Formula & Space group & System & Method & Remark & Result \\
\hline
initially clean SrO-ended tetragonal SrTiO$_3$(001) slab in which 0.8 O nm⁻² have each been replaced by 2 Br & - & reaction O(surface) + 2 HBr(g) → 2 Br(surface) + H2O(g), surface unit cell of 1.21 nm² & r²SCAN+rVV10 & not checked against measurements & average ΔE of reaction over the coverage range from zero to the present coverage -3.92 eV \\
fcc Cu Σ11 (332)[1-10] symmetric tilt GB with Ta at the boundary & - & on Cu sites, solute coverage 0.83 atoms/nm² & DFT-r2SCAN & - & min. Ta-Cu interatomic distance, d$_{min}$ 2.56 Å; Q$_{Bader}$ of solute Ta 1.21 e; solute-induced expansion normal to the boundary (relative to the clean boundary) 0.03 Å \\
periclase (MgO) & - & gallium-gallium pair ($\mathrm{Ga_{Mg}}$–$\mathrm{Ga_{Mg}}$), charge -1, spin 1/2, about C2h symmetry, nucleus: O with 5 Mg at 2.07 to 2.14 Å and 1 Ga at 2.16 Å, 2.16 Å from the atom with the most spin, mean of 2 alike & DD-PBE0 on HSE06 geometries & this charge is never the stable one & isotropic hyperfine parameter a for ¹⁷O -52.1 MHz; ¹⁷O anisotropic HFCC A$_{aniso}$ (A∥ = A$_{iso}$ + 2A_aniso) -6.33 MHz; ¹⁷O NQCC -1.27 MHz; net unpaired spin inside the atomic Voronoi polyhedron 0.041 electrons \\
a-InGaZnO$_4$ & - & one Kr atom, saddle-point configuration at one amorphous cell's bottleneck, nearest atom 0.84 Å from the bottleneck center in the gas-free matrix, minimum penetrant–matrix distance Kr–Zn 2.53 Å & r²SCAN+rVV10 & a learned potential made the glass; bonds of the glass change; the gas only turns or shifts at the saddle; one of the path's saddles is unconfirmed, so the barrier may be too low; a lower path may be missing & Kr Bader charge 0.01 e; displacement of the most displaced atom of the amorphous host 1.78 Å; E$_{strain}$ (glass) 3.23 eV \\
hydroxylated α-Al$_2$O$_3$(0001), with 15.3 bridging OH per nm² & - & reaction O-H* + Ti(OMe)4 → O-Ti(OMe)3* + MeOH (first ligand exchange), 1.37 nm² surface cell & HSE06-D3(BJ)//r²SCAN+rVV10 & not checked against measurements & reactant adsorption energy (negative if bound) -1.44 eV; final-state energy with the by-product desorbed, referenced to the isolated reactants -0.92 eV; ΔE$_{rxn}$ (separated reactants → separated products, best site found) -1.29 eV; reaction energy from isolated reactants to adsorbed products (before desorption) -1.69 eV; desorption energy of the gas-phase product 0.76 eV \\
bare Ta(110) & - & adsorbed product of the step GaMe3 → GaMe2* + Me*, coverage 0.81 per nm² & r²SCAN on r²SCAN+rVV10 geometries & the product may have lower forms & Φ (with adsorbate) 4.25 eV \\
Si(OH)$_3$–GeH$_3$ + H2O (aqueous Si–Ge cleavage assisted by NH$_3$, SiGe cluster model) & - & 3 additional explicit water molecules, 1 M etchant, associative mechanism & PBE0-D3(BJ)/SMD//B3LYP-D4 & this method missed its lab check & Gibbs free energy change from the separated reactants to the product complex at 25 °C -60.7 kJ mol⁻¹ \\
Al(Me-amd)(CH3)2 adsorbed on Al-terminated θ-CuAl2(001) & - & Me-amd: N,N'-dimethylacetamidinate & detailed balance with unit sticking on optB88-vdW//rev-vdW-DF2 & the same calculation in rev-vdW-DF2 missed its lab check on binding energies; some starts fell apart, so it may be short-lived & log10 k$_{des}$(200 °C) in s⁻¹ 1.4 \\
OH-containing amorphous SiO$_2$ (OH/Si molar ratio 1/6, cell composition Si$_{36}$O$_{75}$H$_6$) & - & one CO2 molecule, at one cell's bottleneck, in a ring of 11 Si and 11 O atoms, centred 1.91 Å from the nearest atom of the undisturbed glass, closest contact O to H 2.18 Å & PBE0-D3(BJ) on r²SCAN+rVV10 geometries & not checked against measurements; the glass is a bond-switching model & activation energy for permeation, from the gas phase to the top of the easiest path through the glass 1.08 eV; migration barrier from the lowest-energy site to the highest saddle point on the most favorable path through the glass 1.35 eV \\
Co(0001) with a terrace F coverage of 1.2 nm⁻² & - & etch step *CoF + *F → CoF2(g) (the Co is an adatom, and takes F from the terrace), surface unit cell of 0.84 nm² & r²SCAN+rVV10 & not checked against measurements; the initial surface has a lower form & reaction energy to the adsorbed product in its lowest form found 0.08 eV \\
amorphous indium-gallium oxide (3:1 In:Ga) & - & In atom (with a share of the trapped electrons; neighbours O at 2.07, 2.22 and 2.33 Å; nearest metal In at 3.06 Å; 4.11 Å from the defect) at interstitial H (charge -1; as a hydroxyl; nearest metals In at 2.3 Å, In at 2.4 Å, In at 2.7 Å, In at 2.9 Å and In at 2.9 Å) & r²SCAN ΔSCF & not checked against measurements; a learned potential made the glass; metals trap two of the electrons, and in HSE06 such forms are almost never as stable as charge +1; without the cell's charged background, about 0.2 eV higher per unit of positive charge & In 3d chemical shift in binding energy, referenced to the average of all In sites in the defect-free film -0.27 eV \\
reaction Rh(EtCp)(chd)* + O* → Rh(cyclo[C(CHCH3)CHCHCHCH])(chd)* + OH* on Rh(100) & - & chd: 1,3-cyclohexadiene & r²SCAN+rVV10//rev-vdW-DF2 & this method puts whole depositions too far uphill; a bond is so stretched that an adsorbate may be little more than its pieces; an adsorbate's ring lies on the surface, and has nearly left its metal & energy change of the surface reaction, each species adsorbed on its own -3.56 eV \\
TS2 for W–O cleavage in WO$_2$(OH)-OWO$_2$OH (WO$_3$ cluster model) by F⁻ in water & - & 6 further explicit waters, etchant at 1 mol/L, a path on which the metal first binds the new group; at this point: W-O breaks & B3LYP-D4/C-PCM & - & d(W–O) for the bond to the leaving group 3.073 Å; imaginary frequency magnitude 72 cm^-1 \\
quartz (O$_2$Si) & P3$_2$21 & hafnium-sodium pair ($\mathrm{Hf_{Si}}$–$\mathrm{Na_{i}}$), charge 0, spin 1/2, about C1 symmetry, nucleus: O with 1 Si at 1.59 Å, 1 Hf at 2.03 Å and 1 Na at 2.25 Å, 2.03 Å from the atom with the most spin & DFT-HSE06 & this charge is never the stable one & isotropic hyperfine parameter a for ¹⁷O -18.8 MHz; ¹⁷O anisotropic HFCC A$_{aniso}$ (A∥ = A$_{iso}$ + 2A_aniso) -3.64 MHz; ¹⁷O NQCC -2.87 MHz; electric field gradient asymmetry parameter 0.47; net unpaired spin inside the atomic Voronoi polyhedron 0.067 electrons; local s-channel spin population (PAW-sphere projection) 0.002 electrons \\
the sixth transition state in the aqueous cleavage of the Si-N bond of Si(NH2)F2-N(SiH3)2 (a cluster model of silicon nitride) by HO2⁻ (keeping its O-O bond) & - & 3 further explicit waters, etchant at 1 mol/L, associative path; at this point: Si-N breaks & ωB97M-V/SMD//B3LYP-D4 & - & Wiberg bond order (WBO) of the silicon–nitrogen bond to the leaving group 0.22; intrinsic atomic orbital partial charge on the central silicon atom 1.88 e; charge of the departing N atom in the intrinsic atomic orbital basis -1.15 e \\
wurtzite GaN & P63mc & Fe on Ga's site next to O on N's site, charge 0, spin 2, about Cs symmetry, nucleus: O with 3 Ga at 1.96 to 1.98 Å and 1 Fe at 2.20 Å, part of the defect, 2.2 Å from the atom with the most spin & r²SCAN on HSE06 geometries & in a test radical the isotropic part was over 25% off the all-electron value & isotropic hyperfine parameter a for ¹⁷O -9.74 MHz; ¹⁷O anisotropic HFCC A$_{aniso}$ (A∥ = A$_{iso}$ + 2A_aniso) -1.62 MHz \\
the gas-phase ligand exchange Al(CH3)2Cl + SiH(CH3)3 → AlH(CH3)Cl + Si(CH3)4 & - & - & ωB97M-V//ωB97X-D3(BJ) & - & quantum tunnelling correction factor at 100 °C from the Eckart model for the highest transition state 1; quantum tunnelling correction factor at 200 °C from the Eckart model for the highest transition state 1; quantum tunnelling correction factor at 300 °C from the Eckart model for the highest transition state 1; quantum tunnelling correction factor at 400 °C from the Eckart model for the highest transition state 1 \\
substitutional N on an O site near the amorphous HfO$_2$/amorphous InGaZn$_4$O$_7$ interface & - & 0.7 Å into the amorphous HfO2 from interface 2, at a site bonded to 3 Hf, Fermi level at the VBM of amorphous InGaZn4O7, against N2 molecules and O2 molecules & HISS & one site in one model; includes a wider rearrangement of the stack; not converged with the cell's size; its depth differs with its charge; not checked against measurements & E^f (q = +5) -8.06 eV; E^f (q = +3) -2.52 eV \\
amorphous indium-gallium oxide (2:1 In:Ga) & - & O atom (neighbours Ga at 1.90 Å (which has 4 O), In at 2.06 Å (4 O), In at 2.16 Å (5 O); 2.0 Å from the defect) at an O vacancy holding one H (charge -1; as H on metal; the missing O was bonded to 3 In and 1 Ga; nearest metals In at 1.9 Å, Ga at 2.1 Å, In at 2.1 Å, In at 2.6 Å and In at 3.3 Å) & HSE06 on r²SCAN geometries & such values missed their lab check; a learned potential made the glass; the structure isn't a minimum in HSE06; it may ionize in a larger cell; metals trap two of the electrons, and in HSE06 such forms are almost never as stable as charge +1; the sign means little, as η is near 1 & oxygen-17 quadrupolar coupling C_Q -5.22 MHz; quadrupolar asymmetry parameter η$_Q$ 0.96 \\
CTa$_2$ & P-3m1 & iridium incorporated on the tantalum sublattice & PBEsol on r²SCAN geometries & not checked against measurements & solution energy of Ir relative to bulk Ir and bulk Ta 1.75 eV \\
monoclinic HfO$_2$ & - & tantalum-zirconium pair ($\mathrm{Ta_{Hf}}$–$\mathrm{Zr_{Hf}}$), charge -1, spin 1, about C1 symmetry, nucleus: O with 2 Hf at 2.00 to 2.08 Å and 1 Ta at 2.12 Å, 2.12 Å from the atom with the most spin & DD-PBE0 on HSE06 geometries & - & isotropic hyperfine parameter a for ¹⁷O 3.26 MHz; ¹⁷O anisotropic HFCC A$_{aniso}$ (A∥ = A$_{iso}$ + 2A_aniso) -1.71 MHz; ¹⁷O NQCC -1.62 MHz; net unpaired spin inside the atomic Voronoi polyhedron 0.081 electrons \\
manganese-doped 2H-WSe$_2$ (P63/mmc) at a doping level of 6.7×10²⁰ atoms/cm³ (4.17% W-site substitution) & - & bulk layered material, dopants in the neutral charge state, periodically repeated, pristine-host r2SCAN+rVV10 cell, C2v (mm2) point symmetry at the dopant site, without SOC & TASK on r²SCAN+rVV10 geometries & not checked against measurements; another form is close in energy, and other methods may prefer it & energy of the conduction valley at 0.25 of the way from K to H relative to the band edge in the undoped host 0.097 eV; shift on doping of the conduction valley located 0.25 of the way from K to H relative to the conduction band minimum -0.003 eV; valence-band maximum minus the K valence-valley energy, undoped host 0.222 eV \\
monoclinic O$_2$Zr & P2$_1$/c & magnesium-vacancy pair ($\mathrm{Mg_{Zr}}$–$\mathrm{V_{O}}$), charge -1, spin 1/2, on the O site with 3 Zr at a mean 2.09 Å, about C1 symmetry, nucleus: O with 3 Zr at 2.09 to 2.24 Å and 1 Mg at 2.36 Å, 4.46 Å from the atom with the most spin & r²SCAN on HSE06 geometries & in a test radical the isotropic part was over 25% off the all-electron value & isotropic hyperfine parameter a for ¹⁷O -11.7 MHz; ¹⁷O anisotropic HFCC A$_{aniso}$ (A∥ = A$_{iso}$ + 2A_aniso) -4.08 MHz \\
gas-phase dissociation Co(acac)(C2H4) → Co(acac) + C2H4 & - & acac: acetylacetonato & ωB97M-V//ωB97X-D3(BJ) & not checked against measurements & energy required to break the bond at T = 0 K 1.59 eV \\